Calculated properties

amorphous Ga-Zn oxide (Ga:Zn = 1:2), defect-free, quenched sample 3
functional: r²SCAN ΔSCF
remark: such values missed their lab check; a learned potential made the glass
change in the average O 1s − Ga 2p binding energy difference relative to crystalline β-Ga$_2$O$_3$: -0.10 eV
mean O 1s − Zn 2p core-level binding energy difference minus that of crystalline ZnO: -0.10 eV

amorphous oxide of Ga and Zn in the atomic ratio 1:1, undefected
functional: LAK ΔSCF on r²SCAN geometries
remark: such values missed their lab check; a learned potential made the glass
change in the mean binding-energy difference O 1s minus Ga 2p relative to crystalline β-Ga$_2$O$_3$, mean over 8 quenched samples: -0.09 eV
shift in the mean O 1s − Ga 2p binding-energy difference vs. crystalline β-Ga$_2$O$_3$, minimum over 8 quenched samples: -0.17 eV
shift of the mean BE(O 1s) − BE(Ga 2p) versus crystalline β-Ga$_2$O$_3$, maximum over 8 quenched samples: -0.01 eV
1σ scatter of the shift in mean BE(O 1s) − mean BE(Ga 2p) over 8 quenched structures: 0.06 eV
ΔΔE_B(O 1s − Zn 2p), atom-averaged, relative to crystalline ZnO, mean over 8 quenched samples: -0.15 eV
lowest value over 8 quenched samples of the change in the mean O 1s less Zn 2p binding-energy difference relative to crystalline ZnO: -0.28 eV